Simulation summary

Formula	Space group	Case	Method	Remark	Result
orthorhombic Co2USi2	Fmmm, No. 69	neutral antisite Co on the Si sublattice (CoSi), 30-atom supercell, referenced to the pure elements	PET-OMat-S (machine-learned potential)	-	E_form 1.16 eV
tetragonal InPd4PtGe	P4/mmm, No. 123	substitutional Ag on the Pt site (AgPt), 1/4 substitution	r2SCAN meta-GGA	-	substitutional energy 0.12 eV
monoclinic ZnLiNaSe2	C2/m, No. 12	(110) face, film thickness 7.6 Å	PBEsol+D3(BJ)	doubtful: it includes the strain energy of another functional's geometry	surface energy σ 0.77 J m-2
monoclinic Co2Sr6C6P5N	Pm, No. 6	-	SevenNet-l3i5 (machine-learned potential)	-	mixing enthalpy with respect to P63/m Sr3CoC3N3 and P63/m Sr3CoC3P3 8.408 meV/atom
triclinic Sn3Si5C2Ge6	P1, No. 1	neutral C vacancy (VC) (next to 4 Si), 32 atoms per supercell	r2SCAN meta-GGA	-	average outward relaxation of the first-neighbor shell around the defect -0.179 Å; maximum atomic displacement in the host lattice 1.229 Å
rhombohedral SnCdPb2Se4	R3m, No. 160	(11-20) face, film thickness 10.5 Å	SG4	-	CBM depth below vacuum 3.97 eV
rhombohedral Rh4TiMg3	R-3m, No. 166	neutral antisite Rh on the Ti sublattice (RhTi), 32-atom supercell, referenced to the pure elements	PET-OMAD-S (machine-learned potential)	-	E_form 2.98 eV
TiTaCoRuAl4	Pmm2	-	HSE06 hybrid DFT	-	theoretical band gap 0.00 eV